sulphotsumoite (Bi₃Te₂S), dilute Al impurity | r²SCAN+rVV10 (remark: it replaces Bi) | solution energy E_sol at solute saturation: 1.12 eV | ΔV: 1.3 Å³ per solute atom
MgHgTe2 (R3m), (11-20) surface, ending in MgHgTe2 over MgHgTe2, from the bulk band edges | HSE06 | ionisation energy: 5.6 eV
quadruple perovskite Fe₄Cu₃SrO₁₂, (211) slab, top layer O, then O and SrCuFe₂ | r2SCAN | electron work function: 4.8 eV
Zr6ON (R32), (0001) surface, ending in O over 3 Zr and O and, on the other side, ending in 3 Zr over N, 3 Zr and N | r2SCAN | mean surface energy γ: 1.84 J/m² | half the trace of the mean surface stress tensor (tensile positive): 0.6 N/m